tetragonal ZnAgAu2 (space group P4/mmm), at a pressure of 12 GPa; PET-MAD-S 1.6 (machine-learned potential); mean atomic volume 15.2 Å³ per atom